DFT results

Task: estimate the r2SCAN+D3(BJ) result for Al<sub>4</sub>HfTiO<sub>10</sub> (Amm2) (remark: doubtful: the cell and its end members may not have kept one structure).
Answer: E<sub>mix</sub> (ref. Al<sub>2</sub>TiO<sub>5</sub> and Al<sub>2</sub>HfO<sub>5</sub>, both Cmcm) 3.067 meV atom⁻¹